Computed values

crystal; functional; remark; unrelaxed work of separation [J/m²]; spacing [Å]; work function of the contact [eV]; change of vacuum level on adding the sheet [eV]
Cr(110)/monolayer GaS contact; r2SCAN+rVV10; -; 1.531; 2.119; 5.069; -0.649
1T-TaS2/monolayer MoSi2N4 contact; r2SCAN+rVV10; -; 0.313; 3.239; 5.195; -0.131
TiTe2/monolayer BiOI contact; r2SCAN+rVV10; -; 0.219; 3.724; 5.073; -0.099
Re(0001)/monolayer h-BN contact; r2SCAN+rVV10; -; 0.858; 2.741; 5.001; -1.533
monolayer WSSe (Se side down) on Fe(100); r2SCAN+rVV10; -; 0.949; 2.506; 3.838; 0.815
monolayer Sb2Te3 on Ta(110); r2SCAN+rVV10; the sheet didn't stay whole; 3.818; 2.21; 4.902; -0.460
Hf(0001)/monolayer SnSe2 contact; r2SCAN+rVV10; the sheet didn't stay whole; 6.664; 1.915; 4.572; 1.179
Pt(100)/monolayer Bi2Se3 contact; r2SCAN+rVV10; the sheet didn't stay whole; 2.368; 2.112; 5.786; -0.752
monolayer MoSSe (S side down) on NbC(100); r2SCAN+rVV10; -; 0.788; 2.909; 3.754; 0.121
monolayer WSi2N4 on Co(0001); r2SCAN+rVV10; -; 0.467; 3.11; 5.012; -1.154
Pt(110)/monolayer α-In2Se3 (octahedral In down) contact; r2SCAN+rVV10; -; 1.681; 2.118; 5.310; -1.279
NiSi2(110)/monolayer WSi2N4 contact; r2SCAN+rVV10; -; 0.339; 3.47; 4.802; -0.382